First-principles data

revPBE run on Pb2SSe (#166), (11-20) slab, t_film = 4.3 Å finished: CBM depth below vacuum = 2.80 eV
PBEsol+D3 run on In3P2As (I-4m2), (100) surface, 6.4 Å film finished: CBM depth below vacuum = 4.48 eV
HSE06@PBE run on Mo2S3Se (#12), free-standing 2D crystal, 1-layer (remark: doubtful) finished: CBM depth below vacuum = 3.85 eV
DFT (PBEsol) run on Ga3PSb2 (#44), (010) slab, t_film = 12.7 Å finished: CBM depth below vacuum = 4.35 eV